DFT results

- monoclinic sodium vanadium fluoride (NaVF$_{4}$) [P2$_{1}$/c], (001) facet, film thickness 11.0 Å: DFT (PBEsol) magnetization M 0.33 μ_B/atom
- Pd8Cu, (110) film, about 12 Å thick ({100} on the underlying cubic axes), with Ni for the outermost Pd: DFT (PBEsol) magnetization M 0.41 μ_B/atom
- tetragonal IrCo$_{5}$Ni intermetallic [I4mm], (100) facet, film thickness 6.3 Å: BEEF-vdW magnetization M 1.38 μ_B/atom
- trigonal potassium chromium osmium oxide (KCrOsO$_{6}$) [P312], (11$\bar{2}$0) facet, film thickness 10.2 Å: DFT (PBEsol) (remark: not the ground state) magnetization M 0.22 μ_B/atom
- orthorhombic hafnium titanium vanadium oxide (Hf$_{2}$TiVO$_{8}$) [Imm2]: DFT-LDA magnetization M 0.08 μ_B/atom
- tetragonal Sc$_{2}$Mn$_{2}$CSi$_{2}$(100) surface [I4/mmm], film thickness 5.7 Å: hybrid DFT (HSE06) magnetization M 1.07 μ_B/atom
- rhombohedral Ru$_{3}$Ir$_{3}$Co intermetallic [R3m]: DFT (r2SCAN) magnetization M 0.28 μ_B/atom
- rhombohedral nickel gallium tin oxide (NiGaSn$_{2}$O$_{6}$) [R3]: hybrid DFT (HSE06) magnetization M 0.16 μ_B/atom
- cubic CrAsSe [P2$_{1}$3]: hybrid DFT (HSE06) magnetization M 1.00 μ_B/atom
- orthorhombic Fe$_{4}$Co intermetallic [Fmmm]: DFT (PBEsol) magnetization M 2.18 μ_B/atom
- 1T-vanadium diselenide: r2SCAN+D3(BJ) magnetization M 0.36 μ_B/atom
- trigonal ruthenium platinum oxide (RuPt$_{2}$O$_{6}$) [P$\bar{3}$1m]: SCAN magnetization M 0.22 μ_B/atom
- ordered W$_{0.5}$Mo$_{0.5}$Ge$_{2}$, slab model of the (110) surface, ~9 Å thick, outermost Mo replaced by V: HSE12 magnetization M 0.32 μ_B/atom
- rhombohedral francium ruthenium fluoride (FrRuF$_{6}$) [R$\bar{3}$m], (11$\bar{2}$0) facet, film thickness 12.2 Å: DFT (PBEsol) magnetization M 0.38 μ_B/atom
- rhombohedral NiAgCu$_{3}$ intermetallic [R3m], (11$\bar{2}$0) facet, film thickness 7.8 Å: DFT (r2SCAN) magnetization M 0.11 μ_B/atom
- tetragonal WCo$_{8}$ intermetallic [I4/mmm], (001) facet, film thickness 3.5 Å: hybrid DFT (HSE06) magnetization M 1.77 μ_B/atom
- tetragonal Mn$_{2}$Co$_{4}$ZnIn intermetallic [P4/mmm]: WC magnetization M 0.97 μ_B/atom
- tetragonal FePd$_{2}$Au intermetallic [P4/mmm]: DFT (r2SCAN) (remark: doubtful: it relaxed to a cell whose proportions differ from the given one's by over 8%) magnetization M 0.98 μ_B/atom
- monoclinic iron chromium selenide (FeCr$_{2}$Se$_{4}$) [C2/m], (110) facet, film thickness 13.6 Å: hybrid DFT (HSE06) magnetization M 1.43 μ_B/atom
- NaTl2CrCl6 [P-3m1]: HSE12s magnetization M 0.30 μ_B/atom
- tetragonal MoFe$_{4}$ intermetallic [I4/mmm], (101) facet, film thickness 8.4 Å: WC magnetization M 1.95 μ_B/atom
- Rb2RuI6 [Fm-3m], (111) surface, 12.7 Å film: r2SCAN+rVV10 magnetization M 0.22 μ_B/atom
- monoclinic Cr$_{2}$Ag$_{2}$SbS$_{6}$(010) surface [C2/m], film thickness 16.1 Å: HISS magnetization M 0.45 μ_B/atom
- β-cobalt pyroarsenate(110) surface [C2/m], film thickness 5.0 Å: r2SCAN+rVV10 magnetization M 0.55 μ_B/atom
- IrCs2Cl4IBr [I4mm]: SCAN+rVV10 magnetization M 0.11 μ_B/atom
- orthorhombic gadolinium lutetium oxide (GdLuO$_{3}$) [Pnma]: DFT (r2SCAN) magnetization M 1.40 μ_B/atom
- BaRh2F12 [P-1]: DFT (r2SCAN) magnetization M 0.27 μ_B/atom
- (100) K$_2$O$_4$OsRb surface [#119], 6.3 Å thick: DFT (r2SCAN) magnetization M 0.12 μ_B/atom
- (100) Ru$_2$Si$_2$U surface [#139], 4.1 Å thick: DFT (r2SCAN) (remark: not the ground state; doubtful: this method may have relaxed the cell to another structure than the given one) magnetization M 0.14 μ_B/atom
- GdS2 [P21/c], (001) surface, 3.9 Å film: HISS magnetization M 2.33 μ_B/atom
- hexagonal Fe$_{3}$Pt intermetallic [P6$_{3}$/mmc]: hybrid DFT (HSE06) (remark: doubtful: the cells may be in different spin or electronic states, so their differences needn't come from the stated change) magnetization M 2.48 μ_B/atom [experiment: Fe3Pt (Cu3Au (L1_2) type, ordered, Pm-3m): saturation moment per atom = 2.2 μB (extrapolated to 0 K, magnetization)]
- Sr2La2CoTe2O12 [R-3]: hybrid DFT (HSE06) (remark: doubtful: two programs disagree under PBEsol) magnetization M 0.16 μ_B/atom